Simulation summary

At the HSE06 + spin-orbit coupling level, hole carriers in ZnHfO₃ (R3̄c) shows a highest power factor over relaxation time (300 K) of 16 ×10¹⁰ W/(m K² s), a highest power factor over relaxation time (600 K) of 43 ×10¹⁰ W/(m K² s) and a highest power factor over relaxation time (900 K) of 67 ×10¹⁰ W/(m K² s).

According to r2SCAN meta-GGA, BaIrO3 (C2/c) has a vibrational free energy (50 K) of 51 meV/atom, a vibrational free energy (100 K) of 48 meV/atom, a vibrational free energy (200 K) of 34 meV/atom, a vibrational free energy (298 K) of 11 meV/atom, a vibrational free energy (600 K) of -98 meV/atom and a vibrational free energy (1000 K) of -300 meV/atom.

At the HSE06 + spin-orbit coupling level, n-type conduction in zinc nitride fluoride (Pna2₁) shows a highest power factor over relaxation time (300 K) of 2.6 ×10¹⁰ W/(m K² s), a highest power factor over relaxation time (600 K) of 7.2 ×10¹⁰ W/(m K² s) and a highest power factor over relaxation time (900 K) of 13 ×10¹⁰ W/(m K² s).

According to r²SCAN + spin-orbit coupling, ordered MoSe₀.₅S₁.₅ (P6̄m2) (remark: The undoped crystal's own electrons and holes change the coefficient by 10 μV/K or more up to 10¹⁹ per cm³ at 900 K, and the second set's often at heavier doping and lower temperature too. Those values hang on the gap, and on giving electrons and holes the same relaxation time. r2SCAN usually makes a gap too narrow) has a undoped conductivity over relaxation time (600 K) of 0.0025 ×10¹⁸ per Ω m s and a undoped conductivity over relaxation time (900 K) of 0.067 ×10¹⁸ per Ω m s.

According to r²SCAN+rVV10, Ba₂ZnGeO (P2₁/m) has a mean on site force constant (Ba) of 66 N/m, a mean on site force constant (Zn) of 108 N/m, a mean on site force constant (Ge) of 90 N/m and a mean on site force constant (O) of 67 N/m.

At the r2SCAN meta-GGA level, Ta₃C₂ (R3̄m) shows a resistivity rise at 300 K of 0.43 % per K, a resistivity at 77 K of 1.8 μΩ cm, a resistivity of 8nm wire along best of three axes at 300 K of 21 μΩ cm, a current weighted mean free path at 300 K of 9.5 nm, a Drude lifetime at 300 K of 12 fs and an electronic thermal conductivity by Wiedemann Franz at 300 K of 52 W/(m K).

According to r2SCAN meta-GGA, La₆NiGe₂S₁₄ (P3) has a mean phonon frequency (La) of 109 cm-1, a mean phonon frequency (Ni) of 126 cm-1, a mean phonon frequency (Ge) of 214 cm-1 and a mean phonon frequency (S) of 229 cm-1.

According to r2SCAN meta-GGA, Ba₂ZnB₆O₁₂ (P1̄) has a highest polar longitudinal frequency of 1532 cm-1.